Simulation summary

PET-OMat-S (machine-learned potential) predicts that the (010) surface of Zr2NiZnAl2 in C2/m (5.7 Å film) has a γ_surf of 1.68 J m⁻². PET-OMat-S (machine-learned potential) gives the (11-20) surface of Ta2GaC MAX phase in P63/mmc (4.6 Å film) a γ_surf of 2.47 J m⁻². PBE predicts that a (100)-oriented surface of orthorhombic ScNbO₄ in Pmn2₁ (slab thickness = 8.5 Å) (remark: doubtful: it includes the strain energy of another functional's geometry) has a γ_surf of 0.89 J m⁻². PET-MAD-S 1.6+D3(BJ) (machine-learned potential) gives a (11-20)-oriented surface of trigonal In₂GaAlP₄ in P3m1 (slab thickness = 4.0 Å) a γ_surf of 0.73 J m⁻². PBE predicts that a (0001)-oriented surface of hexagonal Sr₃GaN₃ in P6₃/m (slab thickness = 13.4 Å) (remark: doubtful: it includes the strain energy of another functional's geometry) has a γ_surf of 0.47 J m⁻². PET-MAD-S 1.6 (machine-learned potential) gives the (001) surface of rutile MgF2 in P42/mnm (13.7 Å film) a γ_surf of 1.18 J m⁻². PET-OMat-S (machine-learned potential) gives a (11-20)-oriented surface of hexagonal CoFe in P-6m2 (slab thickness = 7.5 Å) (remark: not the ground state) a γ_surf of 2.23 J m⁻². r2SCAN gives a (001)-oriented surface of tetragonal HfTa₂C₃ in I4/mmm (slab thickness = 13.5 Å) a γ_surf of 1.73 J m⁻². PBE gives the (110) surface of TaWMo2 in Fm-3m (9.0 Å film) (remark: doubtful: it includes the strain energy of another functional's geometry) a γ_surf of 2.88 J m⁻². CHGNet 0.3.0 (machine-learned potential) predicts that a (11-20)-oriented surface of rhombohedral NaCrSSe in R3m (slab thickness = 7.4 Å) has a γ_surf of 0.35 J m⁻². PBEsol predicts that a (10-10)-oriented surface of AlN (slab thickness = 10.8 Å) has a γ_surf of 2.31 J m⁻². PET-OMAD-S (machine-learned potential) gives a (0001)-oriented surface of D019 Zr₃Al (slab thickness = 5.0 Å) a γ_surf of 1.57 J m⁻². PET-OMAD-S (machine-learned potential) predicts that a (11-20)-oriented surface of rhombohedral MgCd₃S₂Te₂ in R3m (slab thickness = 10.8 Å) has a γ_surf of 0.26 J m⁻². PBE predicts that the (11-20) surface of 2H-ScCuO2 in P63/mmc (6.5 Å film) has a γ_surf of 0.91 J m⁻². PBE gives a (100)-oriented surface of monoclinic Fe₃Co₂Pt in P2/m (slab thickness = 12.6 Å) a γ_surf of 1.75 J m⁻². PBEsol gives a (001)-oriented surface of cubic Sr in Im-3m (slab thickness = 11.7 Å) a γ_surf of 0.40 J m⁻². PET-OMAD-S (machine-learned potential) predicts that a (110)-oriented surface of tetragonal TaWMo in I4mm (slab thickness = 6.7 Å) has a γ_surf of 3.15 J m⁻². optB88-vdW predicts that a (001)-oriented surface of anatase-type ZrO₂ in I4₁/amd (slab thickness = 13.3 Å) has a γ_surf of 1.35 J m⁻². In experiments on ZrO2 (monoclinic, P21/c), the mean surface energy is 2.9 J/m² (surface enthalpy, hydrated surface, averaged over facets, calorimetry on nanoparticles). SevenNet-0 (machine-learned potential) predicts that the (110) surface of TiGeSi in F222 (6.3 Å film) has a γ_surf of 1.14 J m⁻². PBEsol predicts that a (001)-oriented surface of orthorhombic MoFe₂B₄ in Immm (slab thickness = 18.8 Å) has a γ_surf of 2.73 J m⁻². SevenNet-0 (machine-learned potential) gives a (100)-oriented surface of monoclinic MnFe₆ in C2/m (slab thickness = 8.9 Å) a γ_surf of 1.72 J m⁻². LDA gives the (001) surface of rock-salt RbBr in Fm-3m (13.6 Å film) a γ_surf of 0.19 J m⁻². PBEsol predicts that a (11-20)-oriented surface of rhombohedral MgPbCSe in R3m (slab thickness = 3.9 Å) has a γ_surf of 0.46 J m⁻². PET-OMat-S (machine-learned potential) predicts that a (11-20)-oriented surface of hexagonal Sc₂TaNbN₄ in P-6m2 (slab thickness = 4.6 Å) has a γ_surf of 2.54 J m⁻².